First-principles data

Compound & Space group & Case & Method & Remark & Result \\
\hline
Zr$_8$C$_4$N$_3$ & No. 12 & - & r2SCAN+rVV10 & - & ratio of the second-greatest to the greatest of the three principal plasma energies 0.93; share of sunlight that a flat surface absorbs 49 %; transmittance of daylight through a film 10 nm thick 37 %; plasmonic quality −ε1/ε2 at 1064 nm 0.20; reflectance at 1064 nm 62 %; contrast of the reflectance between polarisations at 1064 nm 12 points \\
defect chalcopyrite CdAl$_2$Te$_4$ & - & carriers: electrons & HSE06 with spin-orbit coupling where it matters, at 300 K & - & density-of-states mass of the electrons in HSE06 0.24 mₑ \\
Sr6Bi3O & Cmc21 & (110) surface & r2SCAN+rVV10 & - & work function 2.74 eV \\
V$_3$SCl$_7$ & No. 156 & temperature: 300 & Boltzmann equation in the hybrid HSE06+D3 & - & mean width of the phonons, as a share of their frequency, at 300 K by the Boltzmann equation in HSE06 1.45 %; share of the lattice thermal conductivity that is tunnelling between modes at 300 K by the Boltzmann equation in HSE06 4.56 % \\
In$_3$CrO$_6$ & No. 148 & - & DFT-r2SCAN & - & bulk modulus 179 GPa \\
BiMg$_2$GaN$_4$ & No. 31 & - & DFT-HSE06 & - & lattice thermal conductivity in its best direction at 300 K by the Boltzmann equation in HSE06 56.00 W/(m K) \\
GeSb$_3$Se$_6$ & No. 146 & - & r2SCAN, for the best-conducting or the mean polarisation & above a zero of ε1 at 0.40 eV that is too damped to count & energy of the lowest plasmon for the best-conducting or the mean polarisation 17.51 eV \\
La$_2$MgAl$_3$ & No. 166 & - & DFT-r2SCAN & - & shear modulus 42 GPa; Young's modulus 103 GPa \\